Computed values

| Compound | Space group | System | Method | Result |
|---|---|---|---|---|
| WSi₅C₆ | Pmm2, no. 25 | - | r2SCAN | length of lattice vector a 3.057 Å; unit cell dimension b 9.466 Å; lattice constant c 4.470 Å |
| Y₃MgN | R3̄c, no. 167 | - | r2SCAN | length of lattice vector a 6.891 Å; lattice constant c 16.91 Å; ρ_calc 4.368 g/cm3; mean nearest-neighbour (NN) spacing 2.616 Å; minimum distance between any two atoms 2.442 Å |
| Pt₄MgCa₂Ge₃ | C222, no. 21 | Cu-for-Pt substitution (site 2 of 3), 1 in 12 | r2SCAN | length of lattice vector a 5.942 Å; unit cell dimension b 5.924 Å; lattice constant c 10.68 Å; average distance from the impurity site to the 4 nearest atoms 2.446 Å; relative variation of the volume per atom -0.470 % |
| Pt₂VS₆ | P3̄m1, no. 164 | - | r²SCAN+rVV10 | length of lattice vector a 3.484 Å; lattice constant c 15.86 Å |